Mo substituting for Ta in TaIr2Cu (P4/mmm) (1 in 8) was studied in optPBE-vdW, where its DOS near EF (about ±0.4 eV) equals 0.432 states/eV per atom.
A (001) film of Ir2NiGe4 (about 11 Å thick (on the ordered crystal's own axes), with Pt for the outermost Ir) was studied in HSE06, where its calculated band gap Eg equals 0.00 eV.
The (010) surface of YMoN3 (P21/m) (5.4 Å film) was studied in LDA, where its CBM depth below vacuum equals 3.20 eV.
The In_Al defect in AlAu2Pd2 (I4/mmm) (1 in every 5 substituted) was studied in r2SCAN, where its DOS near EF (about ±0.4 eV) equals 0.293 states/eV per atom.
Within HSE03, the (10-11) surface of Mo3N2 (R-3c) (4.2 Å film) is found to have a calculated band gap Eg of 0.00 eV.
Ni4Zr2HfGe2Si2 (Immm) was studied in PET-OMat-S (machine-learned potential), where its bulk elastic modulus equals 157 GPa.
Within r2SCAN, CuHfGe2 (P4/nmm) is found to have an a-axis lattice constant of 3.764 angstrom, a unit cell dimension c of 9.072 angstrom, a crystal density of 10.01 g/cm3, a nearest-neighbor distance averaged over all atoms of 2.593 angstrom and an average bond length from Cu to its 8 closest atoms of 2.564 angstrom.
La2NiPtPd4B (I4mm) was studied in MVS, where its DOS near EF (about ±0.4 eV) equals 0.378 states/eV per atom.
The Cl_C defect (site 1 of 4) in ordered Ta0.875Nb0.125C (R-3m) (x_Cl = 4.17%) was studied in r²SCAN-L, where its DOS near EF (about ±0.4 eV) equals 0.322 states/eV per atom.
The V_Ag^0 defect in Ag4Pd2Ba (I4/mmm) (periodic cell with 28 atoms) was studied in r2SCAN, where its mean outward displacement of first-shell atoms from the defect site equals -0.035 angstrom and its maximum host-atom displacement equals 1.035 angstrom.
CuLi4Ni7 (Pm) was studied in MACE-MPA-0 (machine-learned potential), where its atomic volume equals 11.5 A^3/atom.
IrCo (I41/amd) was studied in PBEsol, where its DOS near EF (about ±0.2 eV) equals 1.234 states/eV per atom, its average Fermi velocity equals 3.789 10⁵ m/s, its spin polarisation near the Fermi level equals -19.36 %, its VRH shear modulus G equals 187.1 GPa, its modulus of elasticity (Hill average) equals 468.1 GPa and its elastic stiffness coefficient c11 equals 472.0 GPa.
Within LDA, the (100) facet of Rb2Cs2OAt2 (I4/mmm) (thickness t = 8.5 Å) is found to have an ionization potential of 2.87 eV.
Fe6IrPtAl8 (I4/mmm) was studied in MACE-MPA-0 (machine-learned potential), where its isotropic aggregate VS equals 3.494 km s⁻¹ and its Debye characteristic temperature from elastic data equals 500.4 K.
Within r2SCAN, the (100) surface of PtPd8Zn2 (C2/m) (13.4 Å film) is found to have a work function φ of 4.59 eV.
Within WC, CuW4Ta5 (P4/mmm) is found to have a DOS near EF (about ±0.2 eV) of 0.817 states/eV per atom.
A (110) slab of CuIrTi4 (≈8 Å thick, Cu → Ag substitution at the outermost Cu sites) was studied in PBEsol, where its work function φ equals 4.26 eV.
Within HSE06, the (100) surface of MnNi5 (Cmmm) (3.5 Å film) (remark: doubtful: it includes the strain energy of another functional's geometry) is found to have a γ_surf of 1.64 J/m2.
Al substituting for Zn (next to 3 S and 1 Se) in Zn4S2SeTe (Pm) (under -2.4% of biaxial strain in the (001) plane ({10-10} on the underlying hexagonal axes), 6.25% Al) was studied in HSE06, where its calculated largest gap near EF equals 1.313 eV and its calculated HOMO-LUMO energy gap ΔEHL equals 0.000 eV.
The (10-11) facet of CoFe2Mn2 (R-3m) (thickness t = 8.4 Å) was studied in r2SCAN (remark: doubtful: the cell isn't fully relaxed), where its DOS near EF (about ±0.2 eV) equals 0.820 states/eV per atom, its spin polarisation near the Fermi level equals -26.69 % and its highest spin moment of any atom equals 3.788 μB.
Within HSE06, the (110) facet of Heusler CuNi2Sb (thickness t = 8.3 Å) is found to have a calculated band gap Eg of 0.00 eV.
Within PBEsol, a (001) film of CoCr2Te4 (about 12 Å thick (on the ordered crystal's own axes)) is found to have a work function φ of 4.58 eV.
InGa2Al3Sb2P4 (P1) was studied in LDA (remark: doubtful: it includes the strain energy of another functional's geometry), where its ΔE_mix vs. R3 InGa2Al3Sb6 and R3 InGa2Al3P6 equals 32.74 meV atom⁻¹.
Within r2SCAN, the V_Te^0 defect (next to 4 Sc) in Cu2Sc3CsTe6 (C2/m) (36-atom supercell, referenced to the pure elements) (remark: doubtful) is found to have a defect formation energy of 3.62 eV.